trigonal Ta<sub>3</sub>NbW<sub>8</sub> (P3m1), neutral Nb-on-Ta antisite (NbTa) (next to 8 W), 36-atom supercell, elemental reference states by PBEsol => E<sub>form</sub> 0.08 eV
monoclinic InGa<sub>3</sub>Al<sub>2</sub>P<sub>6</sub> (C2), neutral native P interstitial (P<sub>i</sub>), 36-atom supercell, elemental reference states by r2SCAN => E<sub>form</sub> 3.24 eV
cubic PdCu<sub>4</sub>In (F-43m), neutral Pd-on-In antisite (PdIn), 24-atom supercell, elemental reference states by SevenNet-0 (machine-learned potential) => E<sub>form</sub> 0.25 eV
Hf5TiN6 (P2/m), neutral Ti-on-Hf antisite (site 3 of 3), 24-atom cell, from the pure elements by r2SCAN (remark: doubtful) => E<sub>form</sub> 0.04 eV
monoclinic Mg<sub>6</sub>Sn<sub>5</sub>Bi (C2/m), neutral native Sn interstitial (Sn<sub>i</sub>), 24-atom supercell, elemental reference states by PBEsol => E<sub>form</sub> 1.52 eV
trigonal Ti<sub>2</sub>TaW<sub>2</sub>N<sub>5</sub> (P3m1), neutral W-on-Ti antisite (WTi) (site 2 of 2), 40-atom supercell, elemental reference states by HSE06 (remark: doubtful: it includes the strain energy of another functional's geometry) => E<sub>form</sub> 1.57 eV
orthorhombic Cd<sub>8</sub>S<sub>7</sub>Se (Pmm2), neutral native Cd interstitial (Cd<sub>i</sub>), 32-atom supercell, elemental reference states by r2SCAN+D3(BJ)-ATM => E<sub>form</sub> 2.89 eV
tetragonal Ta<sub>4</sub>Al<sub>5</sub> (I4/mmm), neutral Ta-site vacancy (VTa), 27-atom cell, Ta-rich growth conditions by PET-OMat-S (machine-learned potential) => E<sub>form</sub> 1.90 eV